compound, space group, expt., theory, formation energy [eV atom⁻¹]
HoRh, #221, "formation enthalpy = -174 kJ/mol (298 K, high temperature calorimetry)", revTPSS, -0.83
Ba₂CuTeO₆, #12, -, optB88-vdW, -2.01